Calculated properties

Crystal	System	Functional	Remark	Result
a 4-atom Pt cluster on Ag(111)	lowest flat-lying form	r²SCAN+rVV10	-	r_min(Pt-Pt) within the cluster 2.51 Å; closest contact with a surface Ag atom 2.64 Å; Q_Bader of the cluster -1.05 e; net spin magnetisation of the cluster by Hirshfeld partitioning 1.0 Bohr magnetons; adhesion energy relative to the free cluster frozen in its supported geometry (positive = bound) 9.08 eV
Pt_5 on single-layer MoS₂	lowest flat-lying form	r²SCAN+rVV10	-	r_min(Pt-Pt) within the cluster 2.54 Å; closest contact with a surface S atom 2.17 Å; Q_Bader of the cluster -0.03 e; net spin magnetisation of the cluster by Hirshfeld partitioning 1.2 Bohr magnetons; adhesion energy relative to the free cluster frozen in its supported geometry (positive = bound) 4.76 eV
supported Pt_6 cluster on bare β-phase Si₃N₄(0001)	lowest flat-lying form	r²SCAN+rVV10	the surface is metastable, as it has a lower form; the flat form isn't level	r_min(Pt-Pt) within the cluster 2.52 Å; closest contact with a surface N atom 1.93 Å; Q_Bader of the cluster -1.54 e; net spin magnetisation of the cluster by Hirshfeld partitioning 0.0 Bohr magnetons; adhesion energy relative to the free cluster frozen in its supported geometry (positive = bound) 21.17 eV
Pt_5 cluster adsorbed on Ti(0001)	lowest flat-lying form	PBEsol	the program warned about an electronic state; the slab's magnetism may be an artefact	r_min(Pt-Pt) within the cluster 2.64 Å; closest contact with a surface Ti atom 2.37 Å; net spin magnetisation of the cluster by Hirshfeld partitioning 0.0 Bohr magnetons; adhesion energy relative to the free cluster frozen in its supported geometry (positive = bound) 28.24 eV